Calculations on the band of the O-H stretch of hydrogen-bonded OH bonded to Si (the higher in wavenumber of 2 such; one mode per cell) at the reacting site before the step O-H* + Hf(NEtMe)4 → O-Hf(NEtMe)3* + HNEtMe on OH-terminated amorphous SiO2 (4.1 OH nm⁻²) (1.5 nm² cell) with r²SCAN+rVV10 (remark: one small patch, and a learned potential made the glass) yield an average length of the stretching bonds of 0.972 Å, a Cartesian spring constant between the bonded atoms along the internuclear axis of 44.4 eV/Å² and a d(H···O) of 1.90 Å.
Calculations on the band of the antisymmetric B-H stretch of BH2 bonded to Ge and Si (one mode per cell) at the reacting site after the step BH3(g) → BH2* + H* (at the two atoms of one dimer (bare Si and bare Ge)) on otherwise hydrogen-saturated 2×1 silicon (001) surface (2.4 nm² cell) with DFT (PBEsol) (remark: the product may have lower forms) yield an average length of the stretching bonds of 1.214 Å.
Calculations on the band of the O-H stretch of hydrogen-bonded OH bonded to two Al (2 modes per cell) at the reacting site before the step O-H* + Hf(MeCp)2Me(OMe) → O-Hf(MeCp)2(OMe)* + CH4 on OH-terminated α-Al2O3(0001) with 15.3 bridging OH nm⁻² (1.4 nm² cell) with rev-vdW-DF2 yield an average length of the stretching bonds of 0.986 Å.
With rev-vdW-DF2, we obtain for the band of the antisymmetric Mo-F stretch of F bonded to Mo (mixed with the wag of NH2 bonded to Si; motion of the slab's own bonds; 5 modes per cell) at the reacting site before the step N-MoF5* + NH3 → N-MoF4(NH2)* + HF (earlier: MoF6 binds at N-H and loses F as HF; one surface proton had also moved) on NH2/NH-terminated β-Si3N4(0001) (6.0 NH2 nm⁻², 6.0 NH nm⁻²) (1.5 nm² cell) an average length of the stretching bonds of 1.912 Å.
With DFT (PBEsol), we obtain for the band of the Hf-N stretch of N bonded to two C and Hf (mixed with the rock of CH3 bonded to C; rock of CH3 bonded to N; the highest in wavenumber of 3 such; one mode per cell) at the reacting site after the step O-H* + Hf(NEtMe)4 → O-Hf(NEtMe)3* + HNEtMe on Ge(100)-(2×1), with one OH and one H on each dimer, and every OH on the same side of the row (1.3 nm² cell) (remark: the product may have lower forms) an average length of the stretching bonds of 2.016 Å.
Calculations on the band of the symmetric Mo-O stretch of O bonded to Mo and Zr (mixed with the skeletal bend at Zr bonded to seven O; one mode per cell) at the reacting site after the step O-H* + MoO2Cl2 → O-MoO2Cl* + HCl on hydroxylated monoclinic ZrO2(-111), with 4.5 bridging OH per nm² (1.3 nm² cell) with rev-vdW-DF2 (remark: the product may have lower forms) yield an average length of the stretching bonds of 1.767 Å.
Calculations on the band of the N-C stretch of C bonded to two C and N (mixed with the skeletal bend at C bonded to two C and N; C-C stretch of CH bonded to two C; one mode per cell) at the reacting site after the step aniline → NHPh* + H* (aniline dissociates at a bond to H) on clean (111) surface of copper (0.9 nm² cell) with r²SCAN+rVV10 (remark: the product may have lower forms) yield an average length of the stretching bonds of 1.404 Å, a Cartesian spring constant between the bonded atoms along the internuclear axis of 23.3 eV/Å² and a proportion of the band due to the named motion of 40 %.
Calculations on the band of the antisymmetric Si-N stretch of NH bonded to two Si (mixed with the Si-O stretch of OH bonded to Si; 2 modes per cell) on Si2N2O (amorphous surface, NH2: 1.7 nm⁻², OH: 3.4 nm⁻², NH: 3.4 nm⁻²) (1.2 nm² cell) with rev-vdW-DF2 (remark: one small patch, and a learned potential made the glass) yield an average length of the stretching bonds of 1.725 Å.
With r²SCAN+rVV10, we obtain for the band of the antisymmetric Hf-N stretch of N bonded to two C and Hf (mixed with the rock of CH3 bonded to N; 2 modes per cell) at the reacting site after the step Si-H* + Hf(NMe2)4 → Si-Hf(NMe2)3* + HNMe2 on Si0.5Ge0.5(100)-(2×1), with one H on each dimer atom (1.2 nm² cell) (remark: one random arrangement of the alloy; the product may have lower forms) an average length of the stretching bonds of 2.006 Å, a Cartesian spring constant between the bonded atoms along the internuclear axis of 20.2 eV/Å² and a proportion of the band due to the named motion of 48 %.
With r²SCAN+rVV10, we obtain for the band of the Si-O stretch of O bonded to two In and Si (one mode per cell) at the reacting site after the step O-H* + SiMe3(NMe2) → O-SiMe3* + HNMe2 on hydroxyl-terminated bixbyite In2O3(111) with 3.4 bridging OH groups per square nanometer (1.8 nm² cell) (remark: the product may have lower forms) an average length of the stretching bonds of 1.638 Å.
With r²SCAN+rVV10, we obtain for the band of the Al-F stretch of F bonded to Al (one mode per cell) on AlN(10-10), with one F on each top Al and one H on each top N (0.9 nm² cell) an average length of the stretching bonds of 1.664 Å, a Cartesian spring constant between the bonded atoms along the internuclear axis of 24.8 eV/Å² and a proportion of the band due to the named motion of 80 %.
With r²SCAN+rVV10, we obtain for the band of the O-H stretch of hydrogen-bonded OH bonded to two Hf (the higher in wavenumber of 2 such; one mode per cell) at the reacting site after the step O-H* + SiMe3(NMe2) → O-SiMe3* + HNMe2 on hydroxylated monoclinic HfO2(001) slab carrying 7.6 bridging OH groups per square nanometer (1.1 nm² cell) (remark: the product may have lower forms) an average length of the stretching bonds of 0.985 Å, a Cartesian spring constant between the bonded atoms along the internuclear axis of 38.6 eV/Å² and a d(H···O) of 1.88 Å.
Calculations on the band of the Ru-N stretch of NH2 bonded to N and Ru (mixed with the skeletal bend at NH bonded to N and two Ru; one mode per cell) at the reacting site after the step N2H4 → NHNH2* + H* (N2H4 dissociates at a bond to H) on clean (0001) surface of ruthenium (1.0 nm² cell) with DFT (PBEsol) (remark: the product may have lower forms) yield an average length of the stretching bonds of 2.146 Å.